Calculated properties

[PBEsol] Hg3Mg3Se5Te in P3m1, No. 156, on the lattice of Cd3Hg3Se5Te: calculated band gap = 0.00 eV
[HSE06] MgCd3O4 in P-43m: calculated band gap = 1.82 eV
[r2SCAN] YLa3S6 in P3m1, No. 156, -1% biaxial strain in the (11-20) plane: calculated band gap = 2.50 eV
[LDA] Ti3Sn in Pmmn: calculated band gap = 0.00 eV